First-principles data

With DFT (r2SCAN), we obtain for the (110) surface of Zn8Be8Ge15WN32 [P-4] an E_surf of 1.9 J/m^2. With r²SCAN+rVV10, we obtain for the (10-13) surface of MoMgN2 [P63/mmc] an E_surf of 3.1 J/m^2.